DFT results

Rb2Li2PtO4 (space group C2/m) by r²SCAN → mean Rb-site bond distance (CN = 8) 2.921 angstrom